Compound & Symmetry & System & experimental value & Method & Remark & Result \\
\hline
SnSi3 & Fmm2 & (010) surface, 4.8 Å film, hydrogen-capped & - & RPBE & - & CBM depth below vacuum 3.61 eV \\
ordered Cs$_{0.5}$K$_{0.5}$HF$_{2}$ & I422, #97 & - & - & PBE & doubtful: it includes the strain energy of another functional's geometry & formation energy -2.23 eV per atom \\
In3Al2P4Sb & Cm & (010) surface, 4.1 Å film & - & PBEsol & - & calculated E$_{g}$^dir 1.638 eV \\
MgZnO2 & Pmn21 & (100) surface, 8.3 Å film & Mg0.5Zn0.5O (alloy): band gap 4.5 eV (film) & PBE0@PBE & - & calculated electronic band gap 4.60 eV \\
FePtNi & P3m1, #156 & - & - & PET-OMat-S (machine-learned potential) & - & wavenumber of the lowest-lying optical phonon at the Brillouin zone centre (negative if imaginary) 84.76 cm⁻¹ \\
Ni4GeSi3 & Pm & - & - & PET-OMat-S (machine-learned potential) & - & cell volume per atom 12.5 A^3/atom \\
In2NP & - & (100) film, about 8 Å thick (on the ordered crystal's own axes), with As for the outermost P & - & PBEsol & - & VBM depth below vacuum 5.22 eV \\
Ge$_{4}$CoSi$_{11}$ & Cm, #8 & pair in the far arrangement & - & PBEsol & doubtful: the reference from which the result counts may be unsound & pair binding energy (negative = bound) -0.285 eV \\
ordered HfS$_{0.5}$Se$_{1.5}$ & P3m1, #156 & neutral antisite selenium on the sulfur sublattice ($\mathrm{Se_{S}}$), biaxially strained by -2% in the (0001) plane, supercell of 24 atoms, pure-element chemical potentials & - & PET-OMAD-S+D3(BJ) (machine-learned potential) & - & E$_{f}$ 0.63 eV \\
SnSSe & P2/m, #10 & 2D slab, 1L nanosheet & - & PBE+D3(BJ) & - & effective mass of electrons 0.34 mₑ \\
TiMo & Cmmm & (010) surface, 9.3 Å film & - & r2SCAN & - & near-Fermi-level density of states (DOS, window half-width ≈ 0.2 eV) 1.147 states/eV per atom \\
fluorite CdF$_{2}$ & - & (110) facet, film thickness 7.5 Å & CdF2 (fluorite, Fm-3m): electron affinity 4 eV (single crystal, photoemission yield) & PBE & - & CBM depth below vacuum 4.42 eV \\
ordered Ga$_{0.5}$Al$_{0.5}$N & P3m1, #156 & carbon atom occupying a nitrogen lattice site ($\mathrm{C_{N}}$) (next to 3 Al and 1 Ga), 1-in-18 replacement & - & SevenNet-0+D3(BJ) (machine-learned potential) & - & substitutional energy 3.80 eV \\
In5BN4P2 & P3m1 & Si substituting for In (site 1 of 5), 1 in 15 & - & PET-OMat-S+D3(BJ) (machine-learned potential) & - & substitutional energy -1.08 eV \\
MgHf$_{2}$O$_{5}$ & Cmcm, #63 & (001) facet, film thickness 15.5 Å & - & HSE06@PBE & - & calculated E$_{g}$^dir 5.426 eV \\
Ag2BrI & C2/m & (100) surface, 6.4 Å film & - & PET-OMat-S (machine-learned potential) & doubtful: the cells may differ in a second way, such as a distortion that only some of them made, so their differences needn't come from the stated change & specific surface energy 0.06 J m⁻² \\
LaCuOSe & P4/nmm & (100) surface, 8.0 Å film & - & LAK & - & VBM depth below vacuum 3.67 eV \\
ReAg$_{2}$Cl$_{6}$ & R-3, #148 & 2D slab, 1L nanosheet & - & LDA & - & CBM depth below vacuum 5.95 eV \\
RuCuAl$_{4}$ & I422, #97 & (100) facet, film thickness 6.0 Å & - & vdW-DF-C09 & - & work function φ 4.18 eV \\
BaZrO$_{3}$ & P4/mmm, #123 & neutral vacant oxygen site ($\mathrm{Va_{O}}$) (site 1 of 2), biaxially strained by +1.5% in the (001) plane, supercell of 30 atoms, pure-element chemical potentials & - & WC & doubtful: it includes the strain energy of another functional's geometry & E$_{f}$ 6.82 eV \\
PtNiGe$_{2}$ & Pmc2$_{1}$, #26 & (010) facet, film thickness 6.1 Å & - & r²SCAN+rVV10 & doubtful: it includes the strain energy of another functional's geometry & specific surface energy 1.98 J m⁻² \\
Li2AgAl & F-43m & (110) surface, 4.4 Å film & - & PBEsol & - & average nearest-neighbour interatomic distance 2.591 Å; film thickness (nucleus to nucleus) 2.904 Å; minimum nearest-neighbour distance 2.503 Å \\
TiRe$_{2}$ & P6$_{3}$/mmc, #194 & - & - & AM05 & doubtful: it includes the strain energy of another functional's geometry & formation energy -0.17 eV per atom \\
GaPO$_{4}$ & C222$_{1}$, #20 & (110) facet, film thickness 5.0 Å & - & HSE06@PBE & - & VBM depth below vacuum 9.72 eV \\